Computed values

At the PET-OMAD-S (machine-learned potential) level, trigonal Si3C in P31m, trigonal shows a longitudinal acoustic velocity (polycrystalline average) of 9.436 km/s, a vt (polycrystal) of 5.499 km/s and a θD from elastic constants of 742.8 K. At the DFT-PBEsol level, Zn2AlGa3O8 in R-3m shows a longitudinal acoustic velocity (polycrystalline average) of 7.267 km/s, a vt (polycrystal) of 3.871 km/s and a θD from elastic constants of 595.0 K. At the DFT-PBEsol level, cubic ordered RuAl0.75Ga0.25 in Im-3m, cubic shows a longitudinal acoustic velocity (polycrystalline average) of 6.550 km/s, a vt (polycrystal) of 3.598 km/s and a θD from elastic constants of 505.1 K. According to DFT-PBEsol, monoclinic TiAg2Al3 in Pm, monoclinic has a longitudinal acoustic velocity (polycrystalline average) of 5.360 km/s, a vt (polycrystal) of 2.773 km/s and a θD from elastic constants of 366.4 K. According to DFT (LDA), AlLaAgIn in F-43m has a longitudinal acoustic velocity (polycrystalline average) of 3.282 km/s, a vt (polycrystal) of 0.616 km/s and a θD from elastic constants of 74.64 K. According to vdW-DF3-opt1, CsBeAs in P-6m2 has a longitudinal acoustic velocity (polycrystalline average) of 4.106 km/s, a vt (polycrystal) of 2.478 km/s and a θD from elastic constants of 276.8 K. According to MACE-MPA-0 (machine-learned potential), cubic IrCoZnGa in F-43m, cubic has a longitudinal acoustic velocity (polycrystalline average) of 4.814 km/s, a vt (polycrystal) of 2.364 km/s and a θD from elastic constants of 334.4 K. According to DFT-PBEsol, tetragonal Rh4NiPtAl6 in I4/mmm, tetragonal has a longitudinal acoustic velocity (polycrystalline average) of 5.619 km/s, a vt (polycrystal) of 2.519 km/s and a θD from elastic constants of 358.4 K. According to HSE03, Ga2Al3As5 in Cm has a longitudinal acoustic velocity (polycrystalline average) of 5.571 km/s, a vt (polycrystal) of 3.237 km/s and a θD from elastic constants of 375.9 K. At the DFT-PBEsol level, Nb6PdPt in Pm-3 shows a longitudinal acoustic velocity (polycrystalline average) of 5.571 km/s, a vt (polycrystal) of 2.841 km/s and a θD from elastic constants of 369.7 K. At the PET-OMAD-S (machine-learned potential) level, cubic InNiBi in F-43m, cubic shows a longitudinal acoustic velocity (polycrystalline average) of 3.503 km/s, a vt (polycrystal) of 1.752 km/s and a θD from elastic constants of 211.2 K. At the DFT-PBEsol level, TaTiGe in Fmmm shows a longitudinal acoustic velocity (polycrystalline average) of 5.627 km/s, a vt (polycrystal) of 3.295 km/s and a θD from elastic constants of 430.2 K. According to DFT-PBEsol, trigonal RbNaHgF6 in P312, trigonal (remark: doubtful: the cell is unstable against strain in DFT) has a longitudinal acoustic velocity (polycrystalline average) of 2.714 km/s, a vt (polycrystal) of 1.287 km/s and a θD from elastic constants of 160.5 K. At the PET-MAD-S 1.6+D3(BJ) (machine-learned potential) level, orthorhombic Al3GaP2AsSb in Pmm2, orthorhombic shows a longitudinal acoustic velocity (polycrystalline average) of 5.694 km/s, a vt (polycrystal) of 3.236 km/s and a θD from elastic constants of 377.8 K. According to SevenNet-l3i5 (machine-learned potential), cubic Ba2ScTiO6 in Fm-3m, cubic has a longitudinal acoustic velocity (polycrystalline average) of 6.573 km/s, a vt (polycrystal) of 3.605 km/s and a θD from elastic constants of 496.5 K. At the DFT (LDA) level, cubic NbCoCuAl in F-43m, cubic shows a longitudinal acoustic velocity (polycrystalline average) of 6.031 km/s, a vt (polycrystal) of 2.721 km/s and a θD from elastic constants of 390.6 K. According to DFT-PBEsol, Mg2Rh in C2/c has a longitudinal acoustic velocity (polycrystalline average) of 4.880 km/s, a vt (polycrystal) of 2.237 km/s and a θD from elastic constants of 296.4 K. At the DFT-PBEsol level, monoclinic Ca2La4Co3Ni in Cm, monoclinic shows a longitudinal acoustic velocity (polycrystalline average) of 3.095 km/s, a vt (polycrystal) of 1.566 km/s and a θD from elastic constants of 179.6 K. According to PET-MAD-S 1.6 (machine-learned potential), cubic Ba3MgN in Pm-3m, cubic has a longitudinal acoustic velocity (polycrystalline average) of 3.550 km/s, a vt (polycrystal) of 2.022 km/s and a θD from elastic constants of 204.2 K. At the N12 level, Pt7Au in Fm-3m shows a longitudinal acoustic velocity (polycrystalline average) of 3.934 km/s, a vt (polycrystal) of 1.666 km/s and a θD from elastic constants of 225.4 K. According to PET-MAD-S 1.6 (machine-learned potential), RbCsS in F-43m has a longitudinal acoustic velocity (polycrystalline average) of 2.728 km/s, a vt (polycrystal) of 1.369 km/s and a θD from elastic constants of 131.2 K. At the DFT-PBEsol level, orthorhombic AuInSn in Pmn21, orthorhombic shows a longitudinal acoustic velocity (polycrystalline average) of 2.992 km/s, a vt (polycrystal) of 1.330 km/s and a θD from elastic constants of 155.1 K. According to PET-OMAD-S (machine-learned potential), V3W5 in Im-3m has a longitudinal acoustic velocity (polycrystalline average) of 4.911 km/s, a vt (polycrystal) of 2.380 km/s and a θD from elastic constants of 325.5 K. At the DFT-PBEsol level, orthorhombic TiGaSi in Cmcm, orthorhombic shows a longitudinal acoustic velocity (polycrystalline average) of 6.769 km/s, a vt (polycrystal) of 4.099 km/s and a θD from elastic constants of 550.8 K.